HSE06 predicts that the (010) surface of MgZn3SeTe3 in Cm (6.4 Å film) has a surface energy γ of 0.26 J/m2.

vdW-DF-C09 predicts that the (10-11) surface of FeRh4Si2 in R-3m (10.4 Å film) (remark: doubtful: it includes the strain energy of another functional's geometry) has a surface energy γ of 2.56 J/m2.

WC gives the (110) facet of Cu4Pt5 in I4/mmm (thickness t = 11.4 Å) (remark: doubtful: it includes the strain energy of another functional's geometry) a surface energy γ of 2.00 J/m2.

HISS gives the (100) facet of Zn2Cd3Te5 in I-4m2 (thickness t = 4.5 Å) (remark: doubtful: it includes the strain energy of another functional's geometry) a surface energy γ of 0.23 J/m2.